formula  symmetry  case  theory  remark  result
rhombohedral SrMnF6 (11-20) surface  R-3m  top layer 2 F, then SrMnF2, from the bulk band edges  r2SCAN+U  -  valence band maximum below the vacuum level 9.63 eV
cation-ordered rock-salt Li3NbO4  -  Li self-interstitial  DD-RSH-CAM  further charges may be stable  emission bandwidth at 300 K for hole capture by a center of charge 0 0.78 eV